First-principles data

the reaction chd* → cyclo[CH2CHCHCHCHCH]* + H* on Si-terminated hexagonal MoSi2(10-11), chd: 1,3-cyclohexadiene | harmonic transition-state theory on optB88-vdW//rev-vdW-DF2 (remark: the same calculation in rev-vdW-DF2 missed its lab check on barriers) | log10 of the forward rate coefficient in s⁻¹ at 200 °C 1.6 | log10 of the forward rate coefficient in s⁻¹ at 300 °C 3.6 | log10 of the forward rate coefficient in s⁻¹ at 400 °C 5.0 | log10 of the reverse rate constant in s⁻¹ at 300 °C, per site at unit coverages 6.1 | log10 of the reactive sticking coefficient at 300 °C -1.9
reaction Ru(CH3NC(CH2)NCH3)(Me-amd)(CO)2* → Ru(Me-amd)(CO)2* + CH3NC(CH2)NCH3* on Ru(10-11), Me-amd: N,N'-dimethylacetamidinate | harmonic transition-state theory on RPBE//rev-vdW-DF2 | log10 of the forward rate coefficient in s⁻¹ at 200 °C 8.9 | log10 of the forward rate coefficient in s⁻¹ at 300 °C 9.7 | log10 of the forward rate coefficient in s⁻¹ at 400 °C 10.3 | log10 of the reverse rate constant in s⁻¹ at 300 °C, per site at unit coverages -3.2
loss of one F atom from adsorbed MoO2F to the Mo(110) surface, leaving MoO2* and F* | harmonic transition-state theory on RPBE//rev-vdW-DF2 | log10 of the forward rate coefficient in s⁻¹ at 200 °C 3.6 | log10 of the forward rate coefficient in s⁻¹ at 300 °C 5.0 | log10 of the forward rate coefficient in s⁻¹ at 400 °C 6.1 | log10 of the reverse rate constant in s⁻¹ at 300 °C, per site at unit coverages 8.3
reaction cyclo[CCHCHCHCH]* → cyclo[CCHCCHCH]* + H* on N-terminated ε-TaN(10-11) | harmonic transition-state theory on RPBE//rev-vdW-DF2 | log10 of the forward rate coefficient in s⁻¹ at 200 °C -5.4 | log10 of the forward rate coefficient in s⁻¹ at 300 °C -2.2 | log10 of the forward rate coefficient in s⁻¹ at 400 °C 0.0 | log10 of the reverse rate constant in s⁻¹ at 300 °C, per site at unit coverages 0.4
the reaction AlH2* + CuI* → AlH2I* + Cu* on Al-terminated θ-CuAl2(001) | harmonic transition-state theory on rev-vdW-DF2 (remark: this method missed its lab check on barriers; the surface itself rearranges) | common logarithm of the rate constant of the forward reaction in s⁻¹ per site, at 200 °C and unit coverages 6.8 | common logarithm of the rate constant of the forward reaction in s⁻¹ per site, at 300 °C and unit coverages 7.7 | common logarithm of the rate constant of the forward reaction in s⁻¹ per site, at 400 °C and unit coverages 8.4 | log10 of the reverse rate constant in s⁻¹ at 300 °C, per site at unit coverages 10.6
breakdown of CNH2 already adsorbed on Al/Ni-terminated NiAl(110) into NH2* and adsorbed C | harmonic transition-state theory on optB88-vdW//rev-vdW-DF2 (remark: the same calculation in rev-vdW-DF2 missed its lab check on barriers) | log10 of the forward rate coefficient in s⁻¹ at 200 °C 6.5 | log10 of the forward rate coefficient in s⁻¹ at 300 °C 7.6 | log10 of the forward rate coefficient in s⁻¹ at 400 °C 8.3 | log10 of the reverse rate constant in s⁻¹ at 300 °C, per site at unit coverages 4.2
HCOOH(a) → HCOO(a) + H(a) on the Rh(111) surface with a preadsorbed carbon density of 4.0 atoms/nm², slab cell with a surface area of 1.01 nm² | harmonic transition-state theory on RPBE//rev-vdW-DF2 | log10 of the forward rate coefficient in s⁻¹ at 200 °C 6.6 | log10 of the forward rate coefficient in s⁻¹ at 300 °C 7.7 | log10 of the forward rate coefficient in s⁻¹ at 400 °C 8.4 | log10 of the reverse rate constant in s⁻¹ at 300 °C, per site at unit coverages 7.4
reaction of adsorbed Ti(CH3) with adsorbed H to give adsorbed Ti and adsorbed CH4 on the Al-terminated (110) surface of Al3Ti | harmonic transition-state theory on optB88-vdW//rev-vdW-DF2 (remark: the same calculation in rev-vdW-DF2 missed its lab check on barriers; the saddle is only one stage's, and another may be higher; DFT didn't follow the whole path) | common logarithm of the rate constant of the forward reaction in s⁻¹ per site, at 200 °C and unit coverages 8.9 | common logarithm of the rate constant of the forward reaction in s⁻¹ per site, at 300 °C and unit coverages 9.7 | common logarithm of the rate constant of the forward reaction in s⁻¹ per site, at 400 °C and unit coverages 10.3 | log10 of the reverse rate constant in s⁻¹ at 300 °C, per site at unit coverages 8.4
decomposition of surface-bound C2H2 to 2 surface-bound CH fragments on the Ir(111) facet | harmonic transition-state theory on RPBE//rev-vdW-DF2 | log10 of the forward rate coefficient in s⁻¹ at 200 °C 6.4 | log10 of the forward rate coefficient in s⁻¹ at 300 °C 7.5 | log10 of the forward rate coefficient in s⁻¹ at 400 °C 8.3 | log10 of the reverse rate constant in s⁻¹ at 300 °C, per site at unit coverages 2.0 | log10 of the reactive sticking coefficient at 300 °C 0.0
elementary step Al(CH2CHCH2)I2* → AlI2* + CH2CHCH2* on RhAl(110) with mixed Al/Rh termination | harmonic transition-state theory on r²SCAN+rVV10//rev-vdW-DF2 (remark: the same calculation in rev-vdW-DF2 missed its lab check on barriers) | log10 of the forward rate coefficient in s⁻¹ at 200 °C -0.7 | log10 of the forward rate coefficient in s⁻¹ at 300 °C 1.8 | log10 of the forward rate coefficient in s⁻¹ at 400 °C 3.5 | log10 of the reactive sticking coefficient at 300 °C 0.0
CHOH* → HCO* + H* on the Si-terminated NbSi2(10-12) surface | harmonic transition-state theory on optB88-vdW//rev-vdW-DF2 (remark: the same calculation in rev-vdW-DF2 missed its lab check on barriers; the surface itself rearranges) | log10 of the forward rate coefficient in s⁻¹ at 200 °C 9.6 | log10 of the forward rate coefficient in s⁻¹ at 300 °C 10.2 | log10 of the forward rate coefficient in s⁻¹ at 400 °C 10.7 | log10 of the reverse rate constant in s⁻¹ at 300 °C, per site at unit coverages 3.3
cyclo[C(CH2CH3)(SiCl3)CHCHCHCH]* -> cyclo[C(CH2CH3)(SiCl2)CHCHCHCH]* + Cl* on Si-terminated NiSi2(111) | harmonic transition-state theory on r²SCAN+rVV10//rev-vdW-DF2 (remark: the same calculation in rev-vdW-DF2 missed its lab check on barriers) | log10 of the forward rate coefficient in s⁻¹ at 200 °C -1.3 | log10 of the forward rate coefficient in s⁻¹ at 300 °C 1.3 | log10 of the forward rate coefficient in s⁻¹ at 400 °C 3.1 | log10 of the reverse rate constant in s⁻¹ at 300 °C, per site at unit coverages -7.6 | log10 of the reactive sticking coefficient at 300 °C -8.9